aminated monoclinic HfO2(001) with 3.8 bridging NH2 and 3.8 bridging OH per nm², band of the O-H stretch of hydrogen-bonded OH bonded to two Hf (one mode per cell) at the reacting site after the step N-H* + SiMe3(NMe2) → N-SiMe3* + HNMe2, 1.1 nm² cell
functional: rev-vdW-DF2
remark: not checked against measurements; the product may have lower forms
IR band intensity per simulation cell (electric field along the surface normal): 4.0 km/mol

TaI* → Ta* + I* on Al-terminated Al3Ta(110) with 17.2 Al/nm² preadsorbed, 1.4 nm² cell
functional: harmonic transition-state theory on RPBE//rev-vdW-DF2
remark: the surface itself rearranges; an adsorbed state may be short-lived; the barrier may be far too high, as the path may not begin at the reactant's lowest pose; only an estimate, as no saddle converged
log10(k1/s⁻¹), forward step, T = 200 °C: 3.3
log10(k1/s⁻¹), forward step, T = 300 °C: 5.0
log10(k1/s⁻¹), forward step, T = 400 °C: 6.3

bare Ru(0001), band of the C-C stretch of CH bonded to two C and Ru (the highest in wavenumber of 5 such; 2 modes per cell) at the reacting site after the step RuCp2 → Ru(C5H5)* + C5H5*, 1.0 nm² cell
functional: DFT (PBEsol)
remark: not checked against measurements; the product may have lower forms
IR band intensity per simulation cell (electric field along the surface normal): 0.4 km/mol

gaseous WF2Cl3, name: trichlorodifluorotungsten
functional: binary-encounter-Bethe (BEB) theory on G0W0 levels//ωB97X-D3(BJ)
remark: not checked against measurements
total electron-impact ionization cross section at 10 eV: 0.0504 Å²
total electron-impact ionization cross section at 12 eV: 0.205 Å²
total electron-impact ionization cross section at 15 eV: 1.83 Å²
total electron-impact ionization cross section at 20 eV: 5.49 Å²
total electron-impact ionization cross section at 30 eV: 10.8 Å²
total electron-impact ionization cross section at 50 eV: 15.3 Å²